zinc sulphide (ZnS), diffusion of interstitial Sb, zinc-blende, 1+ charge state by HSE06 (remark: this method missed its lab check) => 3D migration barrier 0.83 eV
gallium arsenide (GaAs), diffusion of interstitial Mn, zinc-blende, 2+ charge state, unpaired electrons: 5 by r2SCAN => 3D migration barrier 0.70 eV
silicon carbide (SiC), diffusion of interstitial vanadium, 3C, 2+ charge state, unpaired electrons: 3 by RPA+ on HSE06's orbitals (remark: If the spin changes on the way, to 1 unpaired electrons, the barrier in r2SCAN could be as low as 2.49 eV; If the spin changes on the way, to 1 unpaired electrons, the barrier in HSE06 could be as low as 2.58 eV; this method missed its lab check) => 3D migration barrier 2.97 eV
IGZO (InGaZnO₄), diffusion of interstitial H, ordered crystalline, 1+ charge state by HSE06 (remark: this method missed its lab check) => E_mig for diffusion along [0 1 0] 0.39 eV
cubic scandia (Sc₂O₃) (Ia-3, no. 206), diffusion of interstitial Fe, bixbyite, 1+ charge state, unpaired electrons: 3 by r2SCAN => 3D migration barrier 1.28 eV
cubic nickel (Ni) (Fm-3m, no. 225), diffusion of Ni-site Au via Ni vacancies, fcc by r2SCAN => 3D migration barrier 1.25 eV, highest TS energy among impurity hops 1.09 eV, activation energy for diffusion 2.47 eV, formation energy of a vacancy 1.52 eV, dopant–vacancy binding energy (positive for a bound pair) 0.31 eV [measured: Ni (Fm-3m): activation energy of diffusion = 2.82 eV (for Au, dilute)]
boron arsenide (BAs), diffusion of interstitial Co, zinc-blende, 1+ charge state, unpaired electrons: 2 by r2SCAN (remark: this method missed its lab check) => 3D migration barrier 1.92 eV
cubic aluminum arsenide (AlAs) (F-43m, no. 216), diffusion of interstitial W, zinc-blende, neutral charge state by r2SCAN (remark: At the highest saddle the closed shell isn't the lowest electronic state; If the spin changes on the way, to 2 unpaired electrons, the barrier in r2SCAN could be as low as 2.65 eV) => 3D migration barrier 2.93 eV
cubic YAG (Y₃Al₅O₁₂) (Ia-3d, no. 230), diffusion of interstitial Ag, garnet, 1+ charge state by HSE06 => 3D migration barrier 0.62 eV
trigonal germania (GeO₂) (P3₁21, no. 152), diffusion of interstitial Si, α-quartz, 4+ charge state by r2SCAN (remark: The lowest form's or the saddle's largest moves, in the smaller cell and then in HSE06, add up to over 0.8 Å, so HSE06's value is less sure) => migration barrier height along [0 0 1] 1.43 eV, three-dimensional diffusion barrier (upper limit) 1.83 eV
STO (SrTiO₃), diffusion of interstitial Cu, tetragonal, 1+ charge state by HSE06 (remark: this method missed its lab check) => 3D migration barrier 1.17 eV
In2S3 (R-3c), In migration by the interstitial mechanism, charge: 3, path: the easiest by HSE06 on a learned potential's paths => activation barrier for hopping 1.14 eV